r²SCAN predicts that ScNiRhSi3 in I4/mmm, #139 has a Bader partial charge averaged over Sc sites of 1.65 e, a Bader partial charge averaged over Ni sites of -1.21 e, a Bader partial charge averaged over Rh sites of -1.15 e and a Bader partial charge averaged over Si sites of 0.23 e.
r²SCAN predicts that Zr3PdO in Cmcm has a ratio of absorption cross-section to particle volume for a small sphere suspended in water at wavelengths of 400 to 700 nm of 16 μm²/μm³ and a ratio of absorption cross-section to particle volume for a small sphere suspended in water at wavelengths of 700 to 1350 nm of 4.3 μm²/μm³.
r²SCAN predicts that NbVS2 in Pnma, #62 (remark: With all its spins parallel, the crystal lies 65 meV per spin above this order in r2SCAN, which is far less than in the model. So its spins don't follow the model, and none of these values can be relied on) has a TCW of -1230 K.
r²SCAN gives Ba3YRh2O9 in P-3m1, #164 a bulk-to-shear modulus ratio of 2.02, a longitudinal speed of sound of 6.11 km s⁻¹, a shear sound velocity of 3.34 km s⁻¹, an average sound speed v_avg of 3.72 km s⁻¹, a Debye temperature (ΘD) of 461 K and a minimum lattice thermal conductivity of 1.2 W/m-K.
r²SCAN predicts that CaBi2Al2O7 in R32, #155 has a bulk modulus B0 of 65 GPa.
r²SCAN gives ZrMo3B2C2 in Amm2, #38 (remark: metallic, and in good metals electrons carry most of the heat) a bulk-to-shear modulus ratio of 1.57, a longitudinal speed of sound of 8.19 km s⁻¹, a shear sound velocity of 4.81 km s⁻¹, an average sound speed v_avg of 5.33 km s⁻¹, a Debye temperature (ΘD) of 713 K and a minimum lattice thermal conductivity of 2.0 W/m-K.
r²SCAN+U predicts that Rb2CuNiCl6 in I4/mmm, #139 has a number of electrons in occupied 4p states per Rb atom of 6.0, a barycentre of the filled part of the Rb 4p band referenced to the valence band edge Ev of -8.55 eV, a number of electrons in occupied 3d states per Cu atom of 9.4, a barycentre of the filled part of the Cu 3d band referenced to the valence band edge Ev of -3.18 eV, a number of electrons in occupied 3d states per Ni atom of 8.3 and a barycentre of the filled part of the Ni 3d band referenced to the valence band edge Ev of -3.30 eV.
r²SCAN predicts that Y2Pd3GaGe4 in P-4m2 has a spectral reflectance R(λ) at 450 nm of 52 %, a spectral reflectance R(λ) at 550 nm of 48 %, a spectral reflectance R(λ) at 633 nm of 53 % and a spectral reflectance R(λ) at 650 nm of 53 %.